Computed values

| Crystal | Space group | System | Method | Remark | Result |
|---|---|---|---|---|---|
| Ta$_2$WTi$_2$C$_5$ | No. 156 | - | optB88-vdW | - | density of states within about 0.2 eV of the Fermi level 0.586 states/eV per atom |
| Mg$_2$AuAg | No. 123 | - | WC | - | density of states within about 0.2 eV of the Fermi level 0.283 states/eV per atom; mean Fermi velocity 11.78 10⁵ m/s |
| CaO$_4$ | No. 10 | - | rVV10 | - | density of states within about 0.2 eV of the Fermi level 0.918 states/eV per atom; shear modulus (Hill average) 22.25 GPa; Young's modulus (Hill average) 58.14 GPa; Poisson's ratio (Hill average) 0.306; longitudinal speed of sound in a polycrystal 5.441 km/s; transverse speed of sound in a polycrystal 2.874 km/s |
| Sc$_2$RhNi | No. 123 | - | vdW-DF-cx | - | density of states within about 0.2 eV of the Fermi level 0.504 states/eV per atom; mean Fermi velocity 4.941 10⁵ m/s |
| Hf2Si | I4/mcm | +2% uniaxial strain along [110] | GGA-PBEsol | - | density of states within about 0.2 eV of the Fermi level 0.401 states/eV per atom; energy relative to the unstrained cell 5.117 meV/atom; uniaxial stress, positive in tension 4.487 GPa |
| IrNiSi | No. 131 | - | HSE | - | density of states within about 0.2 eV of the Fermi level 0.252 states/eV per atom |
| Ta$_2$ZnAl | No. 38 | (001) plane strained biaxially by +3%, remaining dimensions unchanged | r2SCAN+SOC | - | density of states within about 0.2 eV of the Fermi level 0.452 states/eV per atom; mean Fermi velocity 3.930 10⁵ m/s; energy relative to the unstrained cell 36.17 meV/atom; mean in-plane stress, positive in tension 11.13 GPa |
| InSn$_2$ | No. 12 | - | r²SCAN | - | density of states within about 0.2 eV of the Fermi level 0.503 states/eV per atom; mean Fermi velocity 11.38 10⁵ m/s; Drude plasma energy (mean over directions) 10.00 eV; resistivity times mean free path, ρλ (mean over directions) 7.168 10⁻¹⁶ Ω m² |
| W$_3$Zn | No. 223 | - | BEEF-vdW | - | density of states within about 0.2 eV of the Fermi level 0.415 states/eV per atom |
| NbW2C2 | R-3m | - | HSE | - | density of states within about 0.2 eV of the Fermi level 0.314 states/eV per atom; shear modulus (Hill average) 164.0 GPa; Young's modulus (Hill average) 424.1 GPa; elastic constant C11 610.3 GPa; elastic constant C12 194.8 GPa; elastic constant C13 222.1 GPa |
| Mg2Y | I4/mmm | - | optB88-vdW | - | density of states within about 0.2 eV of the Fermi level 0.854 states/eV per atom; mean Fermi velocity 4.808 10⁵ m/s |
| ZnSn$_5$ | No. 65 | - | AM05 | - | density of states within about 0.2 eV of the Fermi level 0.519 states/eV per atom |
| Zr$_2$VAlN$_2$ | No. 44 | - | r²SCAN | doubtful: the average over energy may be far from the value at the Fermi level itself, and can even change the other way | density of states within about 0.2 eV of the Fermi level 0.633 states/eV per atom |
| 1T-TiS$_2$ | - | applied [11$\bar{2}$0]–[1$\bar{1}$00] shear of +2.25% | GFN1-xTB (tight binding) | - | density of states within about 0.2 eV of the Fermi level 1.662 states/eV per atom; mean Fermi velocity 0.492 10⁵ m/s; energy relative to the unstrained cell 1.248 meV/atom; shear stress 1.021 GPa |
| In$_2$SnBi$_2$ | No. 12 | +1% (100) biaxial strain | HSE | doubtful | density of states within about 0.2 eV of the Fermi level 0.383 states/eV per atom |
| NbWSSe$_3$ | No. 156 | - | DFT-LDA | - | density of states within about 0.2 eV of the Fermi level 0.511 states/eV per atom |
| PbSi3Ge4 | R3m | - | LAK | - | density of states within about 0.2 eV of the Fermi level 0.098 states/eV per atom |
| L12 Pt3Ga | Pm-3m | - | sX-LDA | - | density of states within about 0.2 eV of the Fermi level 0.520 states/eV per atom |
| NbW$_2$Pd$_3$ | No. 123 | - | rev-vdW-DF2 | - | density of states within about 0.2 eV of the Fermi level 0.667 states/eV per atom |
| TiNb$_2$ | No. 65 | - | GGA-PBEsol | - | density of states within about 0.2 eV of the Fermi level 1.585 states/eV per atom |
| Si$_5$C | No. 156 | keeping the Ge$_5$C lattice | WC | - | density of states within about 0.2 eV of the Fermi level 0.064 states/eV per atom |
| Mo$_4$AuC$_2$As | No. 187 | - | HSE | - | density of states within about 0.2 eV of the Fermi level 0.486 states/eV per atom |
| Sc$_3$RuAg$_2$ | No. 123 | - | SCAN | - | density of states within about 0.2 eV of the Fermi level 0.589 states/eV per atom |
| HfC$_2$ | No. 191 | keeping the HfB$_2$ lattice | WC | - | density of states within about 0.2 eV of the Fermi level 0.310 states/eV per atom; mean Fermi velocity 8.068 10⁵ m/s |